First-principles data

SnSe2-supported SnSSe layer (S-Sn-Se bottom to top) under the AbC AbC → AbC BcA sliding transition, bottom-up stacking notation, uppercase anions, strained into a commensurate 1×1 cell by DFT-LDA (remark: not checked against measurements) -> maximum restoring shear stress for interlayer sliding away from AbC AbC stacking 737 MPa
a bilayer of GaSe-type GaInS2 (S-In-Ga-S from the bottom) on GaSe sliding from AbbA BccB to AbbA CaaC stacking, sites lettered from the bottom, anions in capitals, strained to a common lattice by DFT-LDA (remark: not checked against measurements) -> peak interlayer shear stress (out of AbbA CaaC stacking) 317 MPa
MgBr2-on-GaSe bilayer (parallel, AbbA BcA → AbbA CaB sliding), bottom-up stacking notation, uppercase anions, strained into a commensurate 1×1 cell by DFT-LDA (remark: not checked against measurements) -> peak interlayer shear stress (out of AbbA BcA stacking) 225 MPa
bilayer of HfSSe (S-Hf-Se from the bottom) on GaSe sliding from AbbA BcA to AbbA CaB stacking, bottom-up stacking notation, uppercase anions, strained into a commensurate 1×1 cell by DFT-LDA (remark: not checked against measurements) -> peak interlayer shear stress (out of AbbA BcA stacking) 382 MPa
SnS2-supported PtSSe layer (Se-Pt-S bottom to top) under the AbC AbC → AbC BcA sliding transition, bottom-up stacking notation, uppercase anions, strained into a commensurate 1×1 cell by DFT-LDA (remark: not checked against measurements) -> peak interlayer shear stress (out of AbC BcA stacking) 574 MPa